Q: What does HSE06 ΔSCF on r2SCAN+rVV10 geometries give for a Ge atom (bonded to 4 F, and to O of the surface) of intact adsorbed GeF4 on low-cristobalite SiO₂ (101) facet terminated by single silanols at 4.9/nm² (adsorbed at a surface density of 0.61 × 10¹⁴ per cm²) (remark: not checked against measurements; a 3p hole stands in for the 3d one; at best metastable, as a reacted form is lower)?
A: The Ge 3d5/2 CLS relative to Ge coordinated to 4 F in an isolated GeF₄ molecule is -1.73 eV.

Task: estimate the r2SCAN ΔSCF on r2SCAN+rVV10 geometries result for a Ge atom (in GeH3; bonded to 3 H, and to Si and Ti of the surface) of reacted GeH4 (split into GeH3 (on Si and Ti) and H (on Si and Ti)) on bare C54-TiSi2(001) (coverage 0.64 per nm²) (remark: not checked against measurements; the thin slab distorts; the surface is metastable, as it has a lower form; a 3p hole stands in for the 3d one; other products may be lower).
Answer: work-function-corrected Ge 3d5/2 binding energy shift vs. Ge with 4 bonded H neighbours in GeH₄ vapour (Φ of the adsorbate-free surface added) -3.32 eV, initial-state Ge 3d5/2 binding energy shift (vs. Ge bound to 4 H in gaseous GeH₄, work function of the adsorbate-free surface added) 0.03 eV and Ge 3d5/2 binding-energy shift due to final-state effects, relative to germanium bonded to 4 hydrogen atoms in gaseous GeH₄, after adding the work function of the surface without adsorbates -3.35 eV

Q: What does RPBE ΔSCF on r2SCAN+rVV10 geometries give for a Ge atom (in GeH2; bonded to 2 H, and to 2 Ru of the surface) of reacted GeH4 (split into GeH2 (on Ru) and 2 × H (on Ru)) on bare RuAl(110) (coverage 1.00 per nm²) (remark: not checked against measurements; a 3p hole stands in for the 3d one; other products may be lower)?
A: The work-function-corrected Ge 3d5/2 binding energy shift vs. Ge with 4 bonded H neighbours in GeH₄ vapour (Φ of the adsorbate-free surface added) is -3.64 eV.

Q: What does r2SCAN ΔSCF on r2SCAN+rVV10 geometries give for a Ge atom (in GeH2; bonded to 2 H, and to Co and Si of the surface) of reacted GeH4 (split into GeH2 (on Co and Si) and 2 × H (on Si)) on bare CoSi2(111), ending in a Si-Co-Si trilayer (coverage 0.91 per nm²) (remark: not checked against measurements; a 3p hole stands in for the 3d one; other products may be lower)?
A: The work-function-corrected Ge 3d5/2 binding energy shift vs. Ge with 4 bonded H neighbours in GeH₄ vapour (Φ of the adsorbate-free surface added) is -1.96 eV, the initial-state Ge 3d5/2 binding energy shift (vs. Ge bound to 4 H in gaseous GeH₄, work function of the adsorbate-free surface added) is 1.47 eV and the Ge 3d5/2 binding-energy shift due to final-state effects, relative to germanium bonded to 4 hydrogen atoms in gaseous GeH₄, after adding the work function of the surface without adsorbates is -3.43 eV.

Task: estimate the r2SCAN ΔSCF on r2SCAN+rVV10 geometries result for a Ge atom (bonded to 3 Cu of the surface) of reacted GeCl2 (split into Ge (on Cu) and 2 × Cl (on Cu)) on Cu(111) (clean surface) (adsorbed at a surface density of 1.14 × 10¹⁴ per cm²) (remark: not checked against measurements; a 3p hole stands in for the 3d one; other products may be lower).
Answer: work-function-corrected Ge 3d5/2 binding energy shift vs. Ge with 2 bonded Cl neighbours in GeCl₂ vapour (Φ of the adsorbate-free surface added) -5.37 eV, initial-state Ge 3d5/2 binding energy shift (vs. Ge bound to 2 Cl in gaseous GeCl₂, work function of the adsorbate-free surface added) -1.22 eV and Ge 3d5/2 binding-energy shift due to final-state effects, relative to germanium bonded to 2 chlorine atoms in gaseous GeCl₂, after adding the work function of the surface without adsorbates -4.15 eV